Crystal & Space group & Case & Functional & Result \\
\hline
ReCoSi & P-62m & - & LAK & electronic density of states near the Fermi level (within about 0.4 eV) 0.632 states/eV per atom \\
Sn2GeSi & Ama2, orthorhombic & neutral silicon-on-germanium antisite defect, 32-atom cell & HSE & electronic density of states near the Fermi level (within about 0.4 eV) 0.059 states/eV per atom \\
Pt7PdGe2Si6 & Pm & neutral Pt interstitial, 32-atom cell & r2SCAN+SOC & electronic density of states near the Fermi level (within about 0.4 eV) 0.242 states/eV per atom \\
Au-Ag-Al compound AuAg4Al & Cmmm, orthorhombic & neutral silver monovacancy (site 1 of 2), 36-atom cell & r²SCAN & electronic density of states near the Fermi level (within about 0.4 eV) 0.291 states/eV per atom \\
Zr2NbSi2 (zirconium niobium silicide) & P4/mbm, tetragonal & - & r2SCAN+rVV10 & electronic density of states near the Fermi level (within about 0.4 eV) 0.458 states/eV per atom \\
Eu-Ca-Sn compound EuCa2Sn4 & Immm, orthorhombic & - & HSE & electronic density of states near the Fermi level (within about 0.4 eV) 0.376 states/eV per atom; spin polarization near EF 7.62 %; largest local magnetic moment (spin contribution) 7.032 Bohr magnetons \\
Sr-Ir-Zn-Ga compound SrIrZnGa & R3m, rhombohedral & neutral iridium monovacancy, 32-atom cell & HSE & electronic density of states near the Fermi level (within about 0.4 eV) 0.383 states/eV per atom \\
TaNb7N5 (tantalum niobium nitride) & Amm2, orthorhombic & neutral hydrogen interstitial, 26-atom cell & GGA-PBEsol & electronic density of states near the Fermi level (within about 0.4 eV) 0.527 states/eV per atom \\
BaLaTi2O6 (barium lanthanum titanium oxide) & P4/mmm, tetragonal & barium-site strontium, 1 in 4 & GGA-PBEsol & electronic density of states near the Fermi level (within about 0.4 eV) 0.263 states/eV per atom \\
Ti-Ni compound Ti2Ni & Fd-3m, cubic & titanium-site molybdenum (6-fold site), 1 in 16 & r2SCAN+rVV10 & electronic density of states near the Fermi level (within about 0.4 eV) 1.269 states/eV per atom \\
Zr-Ti-Pt compound ZrTi4Pt & Cmmm, orthorhombic & - & MS-B86bl & electronic density of states near the Fermi level (within about 0.4 eV) 1.208 states/eV per atom \\
Sr-Ir-In compound SrIrIn6 & Pmma, orthorhombic & neutral iridium monovacancy, 32-atom cell & HSE & electronic density of states near the Fermi level (within about 0.4 eV) 0.320 states/eV per atom \\